With r2SCAN, we obtain for the 193Ir Mössbauer parameters of monoclinic Au2 Co1 Ir1 La6 [P2<sub>1</sub>/c] an isomer shift against Ir metal (Ir) of 3.82 mm/s.
Calculations on the 193Ir Mössbauer parameters of tetragonal Al1 B2 Ir2 [I4/mmm] with r2SCAN yield an isomer shift against Ir metal (Ir) of 0.22 mm/s.
With r2SCAN, we obtain for the 193Ir Mössbauer parameters of monoclinic Ca4 Ir2 Mg3 [C2/m] an isomer shift against Ir metal (Ir) of 1.46 mm/s.
Calculations on the 193Ir Mössbauer parameters of cubic Bi1 Ir1 Sn1 [F-43m] with r2SCAN yield an isomer shift against Ir metal (Ir) of -0.46 mm/s and a quadrupole splitting (Ir) of 0.00 mm/s.
With r2SCAN, we obtain for the 193Ir Mössbauer spectrum of IrPdZnIn [F-43m] an isomer shift against Ir metal (Ir) of -1.06 mm/s and a quadrupole splitting (Ir) of 0.00 mm/s.
With r2SCAN, we obtain for the 193Ir Mössbauer parameters of monoclinic Ba6 In2 Ir1 [P2<sub>1</sub>/c] an isomer shift against Ir metal (Ir) of 3.40 mm/s.
With r2SCAN, we obtain for the 193Ir Mössbauer spectrum of MoFe4Ir [F-43m] an isomer shift against Ir metal (Ir) of 0.25 mm/s and a quadrupole splitting (Ir) of 0.00 mm/s.
Calculations on the 193Ir Mössbauer spectrum of La8IrPt3Te4 [R-3m] with r2SCAN+rVV10 yield an isomer shift against Ir metal (Ir) of 3.67 mm/s.
Calculations on the 193Ir Mössbauer parameters of tetragonal Ir1 La2 Ni3 Si4 [P-4m2] with r2SCAN yield an isomer shift against Ir metal (Ir) of 0.57 mm/s.
Calculations on the 193Ir Mössbauer spectrum of AgPdIrO4 [Imma] with r2SCAN yield an isomer shift against Ir metal (Ir) of -0.23 mm/s.
Calculations on the 193Ir Mössbauer parameters of hexagonal Ba1 Ca3 Ir1 [P6<sub>3</sub>/mmc] with r2SCAN yield an isomer shift against Ir metal (Ir) of 1.62 mm/s.
Calculations on the 193Ir Mössbauer parameters of tetragonal Ir1 Pd3 Ti8 [P4/mmm] with r2SCAN yield an isomer shift against Ir metal (Ir) of 1.38 mm/s.
With r2SCAN, we obtain for the 193Ir Mössbauer spectrum of IrCu3Zn [P21/m] an isomer shift against Ir metal (Ir) of -0.26 mm/s.
With r2SCAN, we obtain for the 193Ir Mössbauer parameters of monoclinic Au2 Co1 Ir1 La8 [P2/m] an isomer shift against Ir metal (Ir) of 3.19 mm/s.
With r2SCAN, we obtain for the 193Ir Mössbauer spectrum of Ca2NiIrN2 [P42/mnm] an isomer shift against Ir metal (Ir) of 2.00 mm/s.
Calculations on the 193Ir Mössbauer parameters of orthorhombic Hf2 Ir1 Rh1 [Pmmn] with r2SCAN yield an isomer shift against Ir metal (Ir) of 1.71 mm/s.